Computed values

crystal & space group & functional & result \\
\hline
Sc$_{4}$Pt$_{3}$Sn & R$\bar{3}$m, #166 & r²SCAN & real part of the relative permittivity at 633 nm -2.5; imaginary part of the dielectric function at 633 nm 10 \\
BaCo$_{2}$B$_{2}$ & I4/mmm, #139 & r²SCAN & ε$_{2}$^inter(0.5 eV) 24; ε$_{2}$^inter(0.75 eV) 18; ε$_{2}$^inter(1 eV) 16; ε$_{2}$^inter(1.25 eV) 14; ε$_{2}$^inter(1.5 eV) 11; ε$_{2}$^inter(2 eV) 11 \\
Tl2AcNpSe4 & P2/m & r²SCAN+rVV10 & per-atom electron population of the occupied Tl(6s) states 1.9; Tl 6s-band center vs. VBM (occupied states) -5.04 eV; per-atom electron population of the occupied Tl(6p) states 0.9; per-atom electron population of the occupied Ac(6d) states 1.8; per-atom electron population of the occupied Ac(5f) states 0.4; Ac 5f-band center vs. VBM (occupied states) -2.57 eV \\
TlSrFeCl$_{5}$ & C2/c, #15 & r²SCAN+U+rVV10 & J$_{s}$ 0.19 T \\
BaAuIn & P$\bar{6}$2m, #189 & r²SCAN & ε$_{2}$^inter(3 eV) 12; ε$_{2}$^inter(5 eV) 4.9 \\
PtGe$_{2}$Te$_{2}$Se$_{2}$ & C2/m, #12 & r²SCAN+rVV10 & m*$_{h}$ (∥ [10$\bar{1}$]) 0.23 m_0; m$_{h}$* (∥ b) 0.46 m_0; hole eff. mass (14° from [101]) 0.90 m_0 \\
BiCuO$_{3}$ & Pnma, #62 & r²SCAN & absolute value of the nuclear quadrupole coupling constant of copper 50.6 MHz; frequency of the uppermost Cu NQR line 26.6 MHz \\
CoBi$_{2}$ & C2/m, #12 & r²SCAN+rVV10 & Co-3d N(E$_{F}$) per eV per Co atom 0.89; Bi-6s N(E$_{F}$) per eV per Bi atom 0.028; Bi-6p N(E$_{F}$) per eV per Bi atom 0.33 \\